Computed values

Co3NiCu3In [No. 187] by GGA-PBEsol → DOS within ~0.2 eV of EF 0.993 states/eV per atom, spin polarization around the Fermi energy -62.56 %, maximum local spin moment 1.463 μB
NbMoSe2Te2, 2D form by GGA-PBE → DOS within ~0.2 eV of EF 0.472 states/eV per atom